DFT results

Task: estimate the DFT (r2SCAN) result for the C-decorated Σ3(111)/[11̄0] coherent twin GB in fcc-Ir (interstitial, 3.12 solute atoms per nm²) (remark: the solute's site lies off the boundary plane).
Answer: closest C-Ir approach 2.02 Å, q_Bader(C solute) -0.66 e and extra boundary-normal displacement of the grains compared with the clean boundary (positive = expansion) 0.15 Å